crystal & space group & system & functional & result \\
\hline
rhombohedral lithium actinium mercury germanide LiAc$_{4}$HgGe$_{2}$ & R-3m & +3% uniaxial deformation along [0001] & DFT (PBEsol) & atomic volume 29.8 A^3/atom \\
tetragonal Cd$_{5}$S$_{4}$Te & I-4m2 & same cell size and shape as Hg$_{5}$S$_{4}$Te & DFT (PBEsol) & mean nearest-neighbour distance 2.585 Å; average Cd-site bond length (4 nearest neighbors) 2.607 Å \\